When a sheet of Sn4S4Te3Se (+1% biaxial strain in its plane) is calculated with DFT-PBEsol (remark: doubtful), the workfunction is 5.6 eV. We ran DFT-PBE on a 2D form of MoTaS4 and found that its workfunction is 5.9 eV. When a 2D form of TiSeTe (lattice fixed to that of HfSeTe) is calculated with DFT (LDA) (remark: doubtful), the workfunction is 5.1 eV. We ran DFT-r2SCAN on a 2D form of WHfTe4 and found that its workfunction is 4.6 eV.